HCHO adsorbed on the clean m-ZrO2(-111) surface, adsorbed without dissociation, 0.75/nm² by r2SCAN+rVV10 (remark: a bond of the surface opens) -> shortest O-Zr bond length between adsorbate and surface 1.98 angstrom, shortest C-O bond length between adsorbate and surface 1.44 angstrom, largest-magnitude change in C-O bond length on adsorption (signed) 0.162 angstrom, largest-magnitude change in C-H bond length on adsorption (signed) -0.012 angstrom
dissociation step *HCOOH → *HCO + *OH on O/Mo(110) with 6.2 O atoms per nm² already on the surface, periodic surface cell of 1.12 square nanometres by rev-vdW-DF2 (remark: the layer rearranges into a higher form than its reference, and a lower one may exist) -> breaking C-O bond distance at the TS 1.90 angstrom, modulus of the imaginary harmonic frequency of the transition structure on a rigid slab 390 cm⁻¹, net Bader charge on the adsorbate in the activated complex -1.13 e, zero-point vibrational energy correction to the forward reaction barrier -0.07 eV
OsAl [Pm-3m], point defect Au(Al) by PBEsol on r2SCAN geometries (remark: not checked against measurements) -> Au impurity formation energy, referenced to bulk Au and bulk Al 2.72 eV
clean silver (111) surface, ordered monolayer of the carboxylic acid C12H24O3 (R-COOH → RCOO* + ½ H2, R = 11-hydroxyundecyl), grafting density 5.56 molecules/nm², 2 per simulation cell by rev-vdW-DF2 -> number of gauche defects in the chains 0 per cell, ⟨N_bonds⟩ (molecule–surface) 2.5 per molecule, mean bond length between adsorbate O and surface Ag 2.33 angstrom